ScRuPtSn (I-4m2), (100) surface, 10.7 Å film; r2SCAN+SOC; work function 3.98 eV
Pt₂TaMg(110) slab (P4/mmm), 12.1 Å film; r²SCAN; work function 4.50 eV
NiYP₂(100) slab (I4̄m2), 5.7 Å film; HSE06; work function 3.80 eV
IrRuBaAs₂(100) slab (I4̄m2), 6.1 Å film; r²SCAN; work function 3.87 eV
SnPdBa(001) slab (P2₁3), 10.6 Å film; AM05; work function 2.79 eV
InNi₂Pu₂(100) slab (P4/mbm), 14.2 Å film; v2-sregTM (remark: not the ground state); work function 3.08 eV
Co2Pt (I41/amd), (001) surface, 5.5 Å film; PBEsol+SOC; work function 5.18 eV
In₂Ni₂Sr(001) slab (C2/m), 9.6 Å film; HISS; work function 3.99 eV
dihafnium silicide (Hf₂Si) (I4/mcm), (100)-oriented surface, 13.0 Å film; r²SCAN; work function 2.86 eV
CuSn₃O₄ (Amm2), sheet, 1 layer; rVV10 (remark: doubtful); work function 4.67 eV
Al₂NiIr₂Ru₃(110) slab (P4/mmm), 3.9 Å film; r²SCAN; work function 4.89 eV
Nb3V5 (Cmmm), (100) surface, 7.8 Å film; optPBE-vdW; work function 3.92 eV
RuTaZr(100) slab (I4mm), 11.1 Å film; LDA; work function 3.47 eV
Pt₂ZrSr(110) slab (P4/mmm), 12.0 Å film; HISS; work function 2.98 eV
Ni₆MgGe₆(101̄1) slab (P6/mmm), 7.6 Å film; HISS; work function 4.77 eV
LiTaO3 (Cmcm), (010) surface, 7.5 Å film; SCAN; work function 5.56 eV
ZnRuHf₂(110) slab (P4/mmm), 6.8 Å film; r²SCAN; work function 4.26 eV
Ga₂V₂Nb(001) slab (C2/m), 4.8 Å film; HSE03; work function 3.02 eV
beta-SnLi(001) slab (I4₁/amd), 17.1 Å film; optPBE-vdW; work function 4.09 eV
Zn₅Pd₆Fe(100) slab (C2/m), 6.5 Å film; optB88-vdW; work function 4.58 eV
GaAlAs2 (P-3m1), (11-20) surface, 5.6 Å film; LDA (remark: doubtful: the cell's symmetry or starting geometry may have kept it from a lower structure); work function 5.24 eV
SnAg(101) slab (I4/m), 8.9 Å film; LDA; work function 4.40 eV
Ta3Ge2 (P4/mbm), (100) surface, 10.2 Å film; r2SCAN+SOC; work function 4.47 eV
ordered SnS₀.₂₅Se₁.₇₅, Bi at the Se position (Bi_Se) (site 7 of 7) in a sheet, 1 in 21; optB86b-vdW (remark: doubtful); work function 5.73 eV
Al₄CoY₂Ge₂, (001) film, about 10 Å thick (on the ordered crystal's own axes); BEEF-vdW; work function 3.02 eV
Pb₃Ba(0001) slab (R3̄m), 22.9 Å film; rev-vdW-DF2; work function 3.28 eV
AlNiPt₂Co₂, (010) film, about 7 Å thick (on the ordered crystal's own axes), with Ru for the outermost Al; HSE06 (remark: doubtful); work function 4.62 eV
YPt4Ge, (001) film, about 14 Å thick (on the ordered crystal's own axes), with Lu for the outermost Y; MVS; work function 4.04 eV
RuBiAs (P21/c), (010) surface, 6.4 Å film; PBEsol; work function 4.39 eV
PdCoSi(100) slab (P4/nmm), 10.5 Å film; PBEsol; work function 4.81 eV
SnRuCa(100) slab (P4/nmm), 6.8 Å film; BLYP; work function 3.27 eV
Ti2GaN, (11-20) film, about 9 Å thick (on the ordered crystal's own axes), with Zr for the outermost Ti; HSE06 (remark: doubtful); work function 3.21 eV